Simulation summary

## bare Ag(111) substrate, ordered monolayer of the alkyne C10H18 (R-C≡CH → RCC* + ½ H2, R = octyl), grafting density 4.63 molecules/nm², 1 per simulation cell
optB88-vdW on rev-vdW-DF2 geometries results
remark: not checked against measurements; noisy by about 0.05 eV
work function of the uncoated surface: 4.78 eV

## bare θ-TaN(0001), ending in Ta, ordered monolayer of the thiol C8H18S (R-SH → RS* + ½ H2, R = octyl), 3.84 molecules per nm², 2 per cell
optB88-vdW on rev-vdW-DF2 geometries results
remark: not checked against measurements; noisy by about 0.05 eV
work function of the uncoated surface: 5.26 eV

## bare WC(0001), ending in W, ordered monolayer of the carboxylic acid C7H6O2 (R-COOH → RCOO* + ½ H2, R = phenyl), 3.42 molecules per nm², 1 per cell
optB88-vdW on rev-vdW-DF2 geometries results
remark: not checked against measurements; noisy by about 0.05 eV
work function of the uncoated surface: 5.07 eV

## bare Ir(111) substrate, ordered monolayer of the thiol C11H24OS (R-SH → RS* + ½ H2, R = 11-hydroxyundecyl), grafting density 4.49 molecules/nm², 2 per simulation cell
r²SCAN+rVV10 on rev-vdW-DF2 geometries results
remark: not checked against measurements
work function of the uncoated surface: 5.64 eV